First-principles data

At the HSE06@PBE level, the (11-20) surface of GaAlN2 in R3m (9.4 Å film) shows an ionization potential of 6.58 eV. According to DFT (PBEsol), Ni₂GeSi(100) surface in Pmn2₁, orthorhombic (8.4 Å thick film) has a mean distance to the nearest neighbour of 2.275 Å, a distance between the film's outermost nuclei of 6.846 Å and a shortest distance between two atoms of 2.227 Å. According to r2SCAN meta-GGA, a Pb-on-Sb substitution (PbSb) (4-fold site) in Ni₂AuAlSb₂ in R3m, rhombohedral (substituted fraction x = 1/8) (remark: doubtful: it includes the strain energy of another functional's geometry) has a substitution energy of 0.76 eV. According to revPBE, a (101)-oriented film of TiH₂ (≈8 Å thick, H → O substitution at the outermost H sites) has a work function of 4.70 eV. At the DFT (PBE) level, a (001)-oriented film of TaAl₁₂ (≈8 Å thick, Al → Ti substitution at the outermost Al sites) shows a work function of 3.68 eV. At the PET-OMat-S (machine-learned potential) level, Zn₇Hg₂S₃Te₆ in Cm, monoclinic shows a bulk modulus of 45 GPa. According to PET-OMat-S (machine-learned potential), a neutral Cu vacancy defect (VCu) in marshite (CuI) (supercell size: 32 atoms, chemical potential limit: Cu-rich) has a formation energy of -0.60 eV. According to DFT (PBE), Fe₅Ni(100) surface in Cmmm, orthorhombic (4.0 Å thick film) has a density of states within about 0.2 eV of the Fermi level of 0.899 states/eV per atom, a spin polarisation near the Fermi level of -66.44 % and a largest spin moment on one atom of 2.787 μB.